{"compound": "monoclinic Ru2AlP", "space_group": "P21", "method": "DFT-HSE06", "calculated E_g [eV]": 0.46}
{"compound": "orthorhombic Hf5Zr7N16", "space_group": "Amm2", "method": "DFT-HSE06", "calculated E_g [eV]": 0.72}
{"compound": "orthorhombic CuPt3O4", "space_group": "Cmmm", "method": "DFT-HSE06", "calculated E_g [eV]": 0.00}
{"compound": "La4Ag3AuTe8", "space_group": "P1", "method": "DFT-HSE06", "calculated E_g [eV]": 1.16}
{"compound": "tetragonal HgZnSnS4", "space_group": "I-4", "method": "r²SCAN+rVV10", "calculated E_g [eV]": 1.67}
{"compound": "CsRbCdSiSe4", "space_group": "I222", "method": "DFT-HSE06", "calculated E_g [eV]": 3.32}
{"compound": "In9O8", "space_group": "Fm-3m", "method": "DFT-r2SCAN", "calculated E_g [eV]": 0.00}
{"compound": "monoclinic CaMo2O7", "space_group": "P21", "method": "DFT-HSE06", "calculated E_g [eV]": 5.29}
{"compound": "HgInSbTe", "space_group": "I212121", "method": "DFT-HSE06", "remark": "without spin-orbit coupling", "calculated E_g [eV]": 0.17}
{"compound": "monoclinic RuAsSe", "space_group": "Pc", "method": "DFT-HSE06", "calculated E_g [eV]": 1.63}
{"compound": "rhombohedral B8AsP", "space_group": "R3m", "method": "DFT-HSE06", "calculated E_g [eV]": 2.46}
{"compound": "monoclinic P2O3 (phosphorus trioxide)", "space_group": "P21/c", "method": "r²SCAN+rVV10", "calculated E_g [eV]": 4.21}